Calculated properties

formula; symmetry; case; functional; remark; surface energy σ [J m-2]
HfZrO(011) surface; P21/c, #14; -; r2SCAN; -; 1.80
MgAlCrO4(121) surface; Imma, #74; -; r²SCAN+U; may be polar; 2.02
Fe5Sn(131) surface; Cmmm, #65; -; r²SCAN+rVV10; -; 1.88
Bi2SiSe4(11-20) surface; R3m, #160; -; r²SCAN+rVV10; -; 0.49
VO (vanadium monoxide); Pmmn, #59; (010) surface; r2SCAN; -; 1.41
LaNi4As2(211) surface; P42/mnm, #136; -; r2SCAN; -; 1.08
YIn3N4; Cm; (11-1) surface; r2SCAN; -; 1.34
manganotapiolite (manganese tantalate); -; (100) surface; r²SCAN+U; -; 1.15
HfIr2Zn; Fm-3m; (331) surface; r2SCAN; -; 2.52
ThMg(203) surface; P4/nmm, #129; -; r2SCAN; -; 1.01
RbSm(CO3)2(110) surface; C2/c, #15; -; r²SCAN+rVV10; -; 0.62
Ba2Ir5B4(010) surface; Fmmm, #69; -; r2SCAN; -; 1.07
SbTeSe3(012) surface; P21/m, #11; -; r²SCAN+rVV10; perhaps lowered by a distortion; 0.19
Rb2HfO3(021) surface; Pnma, #62; -; r2SCAN; -; 0.58
MoAl5(11-26) surface; R-3c, #167; -; r2SCAN; -; 1.55
BaGe5(001) surface; Imma, #74; -; r2SCAN; -; 0.44
tetragonal strontium bismuth niobate(105) surface; -; -; r2SCAN; perhaps lowered by a distortion; 1.11
Li3TbTe3(10-11) surface; R-3, #148; -; r2SCAN; -; 0.36
BiOS; Cmce; (210) surface; r²SCAN+rVV10; -; 0.55
Ca3Ga2O6(102) surface; I4/mmm, #139; -; r²SCAN+rVV10; -; 1.26
IrN2 (iridium pernitride); P21/c, #14; (101) surface; r2SCAN; -; 2.13
ScFe3Si2(11-20) surface; P6/mmm, #191; -; r2SCAN; -; 2.21
Y5Bi4Se; I4/m; (001) surface; r²SCAN+rVV10; -; 0.64
Nb3Ni(310) surface; Pm-3n, #223; ISPIN = 1; r2SCAN; -; 2.61
wurtzite-derived Zn2SbN3; Cmc21; (100) surface; r2SCAN; -; 1.21
CaAuGa; Pnma; (101) surface; PBEsol; -; 0.77
CuHg2BSe4; I-4; (102) surface; r2SCAN; -; 0.23
Ca3Ga2Ge4O14; C2; (20-1) surface; r2SCAN; -; 1.11
Sr2GaGeP(10-1) surface; P21/m, #11; -; r2SCAN; -; 0.59
BaAgZn(10-13) surface; P63/mmc, #194; -; r2SCAN; -; 0.57
Hf3C2N; Immm; (103) surface; r2SCAN; -; 1.77
ScAsS(211) surface; Pnma, #62; -; r2SCAN; -; 0.64